Simulation summary

r²SCAN run on CuIMnSe [P4/nmm] finished: density = 5.08 g/cm³, cohesive energy = 3.27 eV/atom
rev-vdW-DF2 run on NaSnAs (sodium tin arsenide) [P63mc] finished: density = 4.36 g/cm³, energy above competing phases = -34 meV/atom
r²SCAN run on La2Mn2FeGe5 (lanthanum manganese iron germanide) [P4mm] finished: density = 6.75 g/cm³, energy above competing phases = 87 meV/atom, cohesive energy = 4.31 eV/atom, states at Fermi level = 0.39 per eV per atom
r2SCAN+rVV10 run on Mg2PoTe [Pbam] finished: density = 4.58 g/cm³, energy above competing phases = 19 meV/atom, cohesive energy = 3.01 eV/atom
r²SCAN run on CsO6TaTe [Imma] finished: density = 6.49 g/cm³, cohesive energy = 5.28 eV/atom
PBE run on TiWB2 (titanium tungsten boride) [Amm2] finished: density = 10.17 g/cm³, energy above competing phases = 12 meV/atom, cohesive energy = 7.33 eV/atom, states at Fermi level = 0.20 per eV per atom
r²SCAN run on CsLiCu2Se3 [P42/mmc] finished: density = 5.09 g/cm³, cohesive energy = 3.25 eV/atom, states at Fermi level = 0.656 per eV per atom
r2SCAN+rVV10 run on Li3NdC [P4mm] finished: density = 2.72 g/cm³, energy above competing phases = 67 meV/atom, states at Fermi level = 0.56 per eV per atom